Simulation summary

Formula  Space group  System  Functional  Remark  Highest-frequency Γ mode without LO–TO splitting [cm^-1]
Sc2Ag2Cu2CdIn  P-4m2  -  PET-MAD-S 1.6 (machine-learned potential)  without LO-TO splitting  212
NaInSnF6  P312  -  DFT (PBEsol)  without LO-TO splitting  520
C4H12Br2CuN20  P4nc  -  SevenNet-l3i5+D3(BJ) (machine-learned potential)  without LO-TO splitting  3443
Zr4C3O  R-3m  -  SevenNet-0 (machine-learned potential)  without LO-TO splitting  615
TiNbRu2Co2  Imm2  -  DFT (PBEsol)  without LO-TO splitting  354
MoCu2  I4/mmm  -  DFT (PBEsol)  without LO-TO splitting  235
CuMg5  P4/mmm  -  DFT (PBEsol)  without LO-TO splitting  264
ScMo5  C2/m  -  DFT (PBEsol)  without LO-TO splitting  294
Nb5Mn4Co  P4/mmm  -  PET-OMat-S (machine-learned potential)  without LO-TO splitting  278
ordered Hf0.5Ti0.5O2  P-42_1m  +0.8% isotropic strain within the (001) plane  DFT (PBEsol)  without LO-TO splitting  786
Mg2Pt9Au  P4/mmm  -  PET-OMat-S (machine-learned potential)  without LO-TO splitting  279
C5H6O2  P2_1/c  pressure: 3 GPa  PET-OMAD-S+D3(BJ) (machine-learned potential)  without LO-TO splitting  3136
LaCoSb  I4_1md  -  HSE06 hybrid DFT  doubtful: it relaxed to a cell whose proportions differ from the given one's by over 8%; without LO-TO splitting  251
NaLi2WF6  R-3  -  SevenNet-l3i5 (machine-learned potential)  without LO-TO splitting  487
Hf3NbC2N2  R-3m  -  PET-OMat-S (machine-learned potential)  without LO-TO splitting  627
RbFeF6  R-3  -  DFT (PBEsol)  without LO-TO splitting  671
H8NC3Cl  P2_1/c  uniaxially strained by +2.4% along [010]  DFT (PBEsol)  without LO-TO splitting  3001
Au6ZnGa  P-6m2  -  PET-OMAD-S (machine-learned potential)  without LO-TO splitting  160
NbGe2O6  P-31m  -  DFT (PBEsol)  without LO-TO splitting  673
AuMnS2  P2/c  -  PET-OMat-S (machine-learned potential)  without LO-TO splitting  369
LuGaO3  Pm-3m  -  vdW-DF-C09  without LO-TO splitting  758
CaGd2NiO5  Immm  -  PET-OMat-S (machine-learned potential)  without LO-TO splitting  790
Y4SnAsS2  P2/m  -  PET-OMAD-S (machine-learned potential)  without LO-TO splitting  276
RuRhCo4  C2/m  -  SevenNet-l3i5 (machine-learned potential)  without LO-TO splitting  430
ZnHg4Se2Te3  I-4m2  -  SevenNet-l3i5 (machine-learned potential)  without LO-TO splitting  165
Sn2CdS3  I4/mmm  -  DFT-LDA  without LO-TO splitting  248
Nb2VCr  P4/mmm  -  r2SCAN meta-GGA  without LO-TO splitting  268
BiSbOTe2  Cmc21  -  MACE-MPA-0+D3(BJ) (machine-learned potential)  without LO-TO splitting  401
Sr3Li2Fe2O5Se2  I4/mmm  -  PET-OMat-S (machine-learned potential)  without LO-TO splitting  711
Si3As4  P-43m  -  r2SCAN meta-GGA  without LO-TO splitting  432
CsGeBiBr6  P312  -  HSE06 hybrid DFT  without LO-TO splitting  172
ordered ZnGa0.5Al0.5  Pmma  -  DFT (PBEsol)  without LO-TO splitting  242